DFT results

crystal  space group  system  method  result  lab value
Sc2TaB6  P6/mmm  -  r2SCAN meta-GGA  shear elastic modulus 239 GPa; Young's modulus 533 GPa  -
In₆SnS₈  Fm3̄m, No. 225  -  r2SCAN+rVV10  average volume per atom 22.1 A^3/atom  -
Na2S3  Cmcm  -  DD-r2SCANH  computed energy band gap 2.61 eV  -
Sr₂NdO₃  Immm, No. 71  -  r2SCAN+rVV10  B0 114 GPa  -
Li₂HgSnTe₄  I4̄2m, No. 121  temperature: 600, bands: hse06, carriers: electrons, doping: 19  strained cells' levels (r2SCAN, without spin-orbit coupling)  conduction-band deformation potential 1.8 eV  -
CsRbMgGeTe₄  I222, No. 23  -  r2SCAN+rVV10  max. AOFM for longitudinal acoustic waves 101.35 10⁻¹⁵ s³/kg; highest value of the Brillouin figure n⁷p²/(ρv) 1661 10⁻⁹ m² s/kg; dn_avg/dP 63.05 10⁻³ per GPa; maximum stress-optic coefficient 85.57 per TPa  -
MnCo₂Ga₃  P4/mmm, No. 123  -  r2SCAN, from the optical spectrum  plasma frequency ωp of the free electrons 3.40 eV  -
AlB2-type ScB₂  -  -  r2SCAN, quasi-harmonic to first order  average linear CTE at 300 K (r2SCAN) 6.0 10⁻⁶/K; average linear thermal expansion coefficient from 300 to 1000 K calculated with r2SCAN 8.1 10⁻⁶/K; mode-averaged Grüneisen parameter at 300 K calculated with the r²SCAN functional 1.27; αV BT (300 K, r²SCAN) 3.41 MPa/K  linear thermal expansion coefficient 7.1 10⁻⁶/K (293 to 873 K, average over directions)